[MS-PBEl] PbFe2F6 [No. 162] (remark: doubtful: it includes the strain energy of another functional's geometry): formation enthalpy = -1.98 eV/atom
[PET-OMat-S (machine-learned potential)] Rh2CoNiAl4 [No. 99]: formation enthalpy = -0.84 eV/atom